Simulation summary

Compound  System  Functional  Remark  Ground-state spin multiplicity
gaseous Cr(CO)5(CNMe)  CNMe: methyl isocyanide  ωB97M-V//PBE0-D3(BJ)  -  1
gaseous ReF6  -  ωB97M-V//PBE0-D3(BJ)  spin-orbit coupling is treated only roughly  2
gaseous Pd(hfac)2  hfac: hexafluoroacetylacetonato  ωB97M-V//PBE0-D3(BJ)  -  1
gaseous TiMeF⁻  anion of: fluoro(methyl)titanium  ωB97M-V//ωB97X-D3(BJ)  -  2
gaseous Rh(CO)⁺  cation of: carbonylrhodium  ωB97M-V//ωB97X-D3(BJ)  -  3
gaseous CoH(CO)2  name: dicarbonylhydridocobalt  ωB97M-V//ωB97X-D3(BJ)  -  3
gaseous SeOF⁻  anion of: fluorooxoselenium  ωB97M-V//ωB97X-D3(BJ)  -  1
gaseous Mo(CO)4(PMe3)⁻  anion of: tetracarbonyl(trimethylphosphine)molybdenum  ωB97M-V//ωB97X-D3(BJ)  -  2
gaseous IrBr(CO)2⁺  cation of: bromodicarbonyliridium  ωB97M-V//ωB97X-D3(BJ)  -  2
gaseous Ta(NtBu)Br  name: bromo(tert-butylimido)tantalum  ωB97M-V//ωB97X-D3(BJ)  a ground state's spin is unsure; spin-contaminated  1
gaseous In(dmamp)  dmamp: 1-dimethylamino-2-methyl-2-propoxo  ωB97M-V//PBE0-D3(BJ)  -  1
gaseous Co(SiH3)⁻  anion of: (silyl)cobalt  ωB97M-V//ωB97X-D3(BJ)  a ground state's spin is unsure  4
gaseous B(NH2)2⁻  anion of: diamidoboron  ωB97M-V//ωB97X-D3(BJ)  -  1
gaseous Ti(SH)2  name: bis(sulfanyl)titanium  ωB97M-V//ωB97X-D3(BJ)  -  3
gaseous Mo(SiHCl2)Cl4  -  ωB97M-V//ωB97X-D3(BJ)  -  2
gaseous HfCpCl2  -  ωB97M-V//ωB97X-D3(BJ)  -  2
gaseous W(NH2)  name: amidotungsten  ωB97M-V//ωB97X-D3(BJ)  a ground state's spin is unsure  4
gaseous Mn(OH)  name: hydroxomanganese  ωB97M-V//ωB97X-D3(BJ)  -  7
gaseous BMe(AsH3)  name: (arsine)(methyl)boron  ωB97M-V//ωB97X-D3(BJ)  a ground state's spin is unsure  1
gaseous TiHCl2⁻  anion of: dichlorohydridotitanium  ωB97M-V//ωB97X-D3(BJ)  -  3
gaseous Ir(CO)3  -  ωB97M-V//PBE0-D3(BJ)  -  2
gaseous WCl4Br⁺  cation of: bromotetrachlorotungsten  ωB97M-V//ωB97X-D3(BJ)  -  1
gaseous PtI3⁻  anion of: platinum triiodide  ωB97M-V//ωB97X-D3(BJ)  -  1
gaseous VO(OMe)  name: methoxooxovanadium  ωB97M-V//ωB97X-D3(BJ)  -  3